At the optB88-vdW//rev-vdW-DF2 level, Me-amd adsorbed on Ru/Si-terminated CsCl-type RuSi(110) (Me-amd: N,N'-dimethylacetamidinate) (remark: the same calculation in rev-vdW-DF2 missed its lab check) shows a formation energy (against CH4(g), NH3(g) and H2(g)) of 3.04 eV.